At the rev-vdW-DF2 level, SnCdO₂ in P4/nmm, No. 129 shows a volume of 16.4 Å³/atom.
According to PBE+D4, Tl8C4Te2SeS in R3m (-1% biaxial strain in the (11-20) plane) (remark: doubtful: it includes the strain energy of another functional's geometry) has an energy relative to the unstrained cell of 3.952 meV/atom.